Computed values

r²SCAN on r²SCAN+rVV10 geometries gives a free-standing (101) film of 8 cation layers cut from polar orthorhombic (Pca21) ZrO2 (polar axis c, at -3% biaxial strain, bare, faces named by its polarization as cut) (remark: not checked against measurements; the film left that phase as it relaxed, and what it became depends on the search) a slab excess energy over the equally strained bulk, divided by the combined area of both faces of 1.667 J/m², a total energy referenced to the zero-strain bulk monoclinic phase (space group P21/c) of 591.5 meV per cation and a vacuum-level shift on going from the negatively to the positively polarised face of 0.00 eV. r²SCAN+rVV10 gives a free-standing (111) film of 5 cation layers cut from polar orthorhombic (Pca21) Hf0.5Zr0.5O2 (polar axis c, Hf and Zr in alternate planes, with 4 × (O replaced by 2 F) on each face per 45 Å² cell) (remark: not checked against measurements; includes the effect of the field from its faces' net charge) a surface excess energy per unit area, averaged over the top and bottom surfaces and referenced to the crystal and free HF and H₂O at 0 K of -0.846 J/m², an excess energy over the bulk monoclinic (P21/c) polymorph and free HF and H₂O molecules at 0 K of -200.9 meV per cation and a substitution energy per O replaced with 2 F, relative to the clean slab, with HF as reactant and H₂O as by-product (negative if exothermic) of -1.776 eV. HSE06 on r²SCAN+rVV10 geometries gives a substrate-free HfO₂ film with a thickness of 6 cation layers, cut parallel to the (001) plane of the polar Pca21 crystal (polar axis c, 1×2 cell, with 3 × (F⁻ added on the positive face and O replaced by F on the negative face) per 52 Å² cell) (remark: not checked against measurements; includes the effect of the field from its faces' net charge; it may have no barrier to the lower form; only metastable) a surface excess energy per unit area, averaged over the top and bottom surfaces and referenced to the crystal and free HF and H₂O at 0 K of 0.485 J/m² and an excess energy over the bulk monoclinic (P21/c) polymorph and free HF and H₂O molecules at 0 K of 204.6 meV per cation.